At the rev-vdW-DF2 level, BiTaCl8 [Pnma] shows an E_f of -1.31 eV/atom. According to DFT-r2SCAN, TiVNi4Zn2Sb4 [P-42m] has an E_f of -0.36 eV/atom. At the DFT-r2SCAN level, ZrCoPd2 [Fm-3m] shows an E_f of -0.34 eV/atom. According to DFT-r2SCAN, La3AgO5 [C2/m] has an E_f of -3.07 eV/atom. According to r2SCAN+rVV10, InTe2 [C2/m] has an E_f of -0.25 eV/atom. At the DFT-r2SCAN level, Y2RuO6 [P2/c] shows an E_f of -2.60 eV/atom. At the DFT-r2SCAN level, BaSO4 [Cmcm] shows an E_f of -2.38 eV/atom. As measured, BaSO4 (Pnma) has a formation enthalpy of -1465 kJ/mol (298.15 K). According to DFT-HSE06, Na10CaIn8TiS20 [P2] has an E_f of -1.10 eV/atom. According to DFT-r2SCAN, Sr7Ru8O24 [P4/mmm] has an E_f of -1.94 eV/atom. At the DFT-r2SCAN level, Ni5Ga6 [Immm] shows an E_f of -0.37 eV/atom. According to DFT-r2SCAN, NaFeS2 [I4/mcm] has an E_f of -0.87 eV/atom. At the DFT-r2SCAN level, Sr2Mg10Cd2Sn7 [I4mm] shows an E_f of -0.33 eV/atom. At the DFT-r2SCAN level, TlFeO3 [R3m] shows an E_f of -1.20 eV/atom. At the DFT-r2SCAN level, GeN [C2/m] shows an E_f of 0.05 eV/atom. According to DFT-r2SCAN, TiTa2Co9 [P63/mmc] (no spin) has an E_f of -0.04 eV/atom. At the DFT-r2SCAN level, Zr7B3 [R-3m] shows an E_f of -0.45 eV/atom. At the r2SCAN+U+rVV10 level, cubic thallium manganese chloride shows an E_f of -1.47 eV/atom. According to DFT-r2SCAN, Sc2GaN3 [P6_3mc] has an E_f of -1.51 eV/atom. At the r2SCAN+rVV10 level, zinc orthostannate [C2/m] shows an E_f of -1.75 eV/atom. According to r2SCAN+U+rVV10, FeGeF7 [P2/m] has an E_f of -2.59 eV/atom. According to r2SCAN+rVV10, BiGaO2(CO3) [P2_1/c] has an E_f of -1.70 eV/atom. At the DFT-r2SCAN level, Mg3SbP [R3c] shows an E_f of -0.61 eV/atom. At the DFT-r2SCAN level, Mn2SiN3 [Cmc2_1] shows an E_f of -0.81 eV/atom. At the DFT-r2SCAN level, Cr2InSi [P1] shows an E_f of 0.00 eV/atom.